Simulation summary

BaPuF5 in P4/mmm | HSE06 hybrid DFT | theoretical lowest direct bandgap 3.67 eV
LiSrB3S6 in Cc | HSE06 hybrid DFT | theoretical lowest direct bandgap 4.01 eV | theoretical band gap including spin-orbit coupling 3.92 eV
MgGaAlTe2Se2 in P1 | HSE06 hybrid DFT | theoretical lowest direct bandgap 2.74 eV | theoretical band gap including spin-orbit coupling 2.53 eV | theoretical minimum direct band gap with spin-orbit coupling 2.57 eV
C5H15B10IO2 in P-1 | HSE06 hybrid DFT | theoretical lowest direct bandgap 4.96 eV | theoretical band gap including spin-orbit coupling 4.70 eV | theoretical minimum direct band gap with spin-orbit coupling 4.72 eV
Na3Mn2SbO6 in C2/m | HSE06 hybrid DFT | theoretical lowest direct bandgap 2.73 eV | theoretical band gap including spin-orbit coupling 2.73 eV
Ca6ThTe8 in Fm-3m | HSE06 hybrid DFT | theoretical lowest direct bandgap 2.12 eV | theoretical band gap including spin-orbit coupling 1.80 eV | theoretical minimum direct band gap with spin-orbit coupling 1.80 eV
C15H15N3S in P-1 | HSE06 hybrid DFT | theoretical lowest direct bandgap 3.52 eV | theoretical band gap including spin-orbit coupling 3.36 eV
Sr2Sb2Se5 in Ima2 | HSE06 hybrid DFT | theoretical lowest direct bandgap 0.76 eV | theoretical band gap including spin-orbit coupling 0.66 eV | theoretical minimum direct band gap with spin-orbit coupling 0.69 eV
(H3O)Al(H5O2)F5·2H2O in Pc | HSE06 hybrid DFT | theoretical lowest direct bandgap 8.54 eV | theoretical band gap including spin-orbit coupling 8.48 eV
delafossite SmCuO2 | HSE06 hybrid DFT (remark: 4f levels left out) | theoretical lowest direct bandgap 3.89 eV
pyrochlore neodymium zirconate | HSE06 hybrid DFT (remark: 4f levels left out) | theoretical lowest direct bandgap 5.17 eV
Cs2SrZn2S4 in C2/m | HSE06 hybrid DFT | theoretical lowest direct bandgap 3.49 eV | theoretical band gap including spin-orbit coupling 3.48 eV